Computed values

formula, symmetry, functional, formation enthalpy [eV atom⁻¹]
Li2RhO2F, P-3m1, RPA@r2SCAN, -2.0